Calculated properties

compound & space group & case & method & result \\
\hline
Ir$_2$NiGe$_4$ & C2/m & - & r²SCAN & atomic volume 16.6 Å³ per atom \\
Y$_6$Ga$_2$Al & P$\bar{6}$2m & - & MACE-MPA-0 (machine-learned potential) & atomic volume 27.0 Å³ per atom \\
Hf$_2$Ti$_3$Ge$_4$(100) surface & P2$_1$/c & 12.9 Å film & r²SCAN & WF 4.89 eV \\
Sr$_2$TiTaO$_6$ & Fm$\bar{3}$m & Rb dopant on a Sr site ($\mathrm{Rb_{Sr}}$), 1 in 8 & v2-sregTM & DOS within ~0.4 eV of E$_F$ 0.188 states/eV per atom \\